Task: estimate the PBEsol result for Pt2Cu3Ga2 (R3m) (+3% uniaxial strain along [0001], other dimensions held).
Answer: N(E) within ~0.2 eV of E_F 0.419 states/eV per atom, strain energy per atom 9.782 meV atom⁻¹ and uniaxial stress (+ tensile, − compressive) 7.490 GPa

Q: What does vdW-DF3-opt2 give for Ge1 Pd1 Ti1 (P-62m)?
A: The N(E) within ~0.2 eV of E_F is 0.502 states/eV per atom.

Q: What does vdW-DF3-opt2 give for Ba2Pd3O5 (Cmmm)?
A: The N(E) within ~0.2 eV of E_F is 0.649 states/eV per atom.

Task: estimate the AM05 result for CoNiW2P4 (P-3m1) (at 4.5 GPa).
Answer: N(E) within ~0.2 eV of E_F 0.318 states/eV per atom